DFT results

* Al4Sb3As [P-43m, cubic], boron replacing antimony, ordered alloy: HSE nearest-neighbor B-Al distance (charge state -1) 2.17 Å, Δr(B) from the lattice site, q = -1 0.02 Å, nearest-neighbor B-Al distance (charge state -2) 2.10 Å, Δr(B) from the lattice site, q = -2 0.02 Å